DFT results

Crystal	Case	Functional	Remark	Re share of the CB edge [%]	Energy of the minority-spin conduction band edge relative to the majority-spin edge [eV]
2H-MoTe2 (P63/mmc) with Re on 2% of the Mo sites (2.6×10²⁰ cm⁻³)	bulk layered crystal, periodic array of neutral dopants, at the undoped r2SCAN+rVV10 lattice, site symmetry mm2, no spin-orbit coupling	LAK on r²SCAN+rVV10 geometries	not checked against measurements; another form is close in energy, and other methods may prefer it	1.6	0.000